We ran DFT-r2SCAN on orthorhombic Ni2RhS4 (space group Imma, No. 74) and found that its resistivity times mean free path along worst axis is 28.9 ×10⁻¹⁶ Ω m² and its spin polarisation of current is -30 %.

We ran DFT-r2SCAN on orthorhombic Mg2Ag8Al (space group Immm, No. 71) and found that its resistivity times mean free path along worst axis is 19.6 ×10⁻¹⁶ Ω m².